First-principles data

## Zr2CoCu (P21/m)
DFT (r2SCAN) results
shear elastic modulus: 34.5 GPa
elastic modulus (E): 94.8 GPa
Poisson's ratio: 0.37
density ρ: 7.50 g cm⁻³
bulk modulus B: 123 GPa
A^U: 3.3

## RbMgMoF₆ (Imma)
r2SCAN+U results
density of states effective mass for electrons: 0.71 m_e
conduction band effective density of states Nc at room temperature: 1.5e+19 per cm³
energy of the next same-spin conduction band above the lowest conduction band: 0.47 eV
energy of the opposite-spin conduction band minimum above the CBM: 0.08 eV
hole effective mass mh*: 4.2 m_e
density-of-states mass md* for holes: 4.5 m_e